Task: estimate the r²SCAN result for Mg6Ge2Si (Immm, No. 71).
Answer: reaction energy for release of solid Mg 0.31 eV per Mg atom and mass fraction released as Mg in the first step 15.2 %

Q: What does r²SCAN give for Mg3Rh4Pb intermetallic (R-3m, No. 166)?
A: The reaction energy for release of solid Mg is 0.88 eV per Mg atom and the mass fraction released as Mg in the first step is 2.3 %.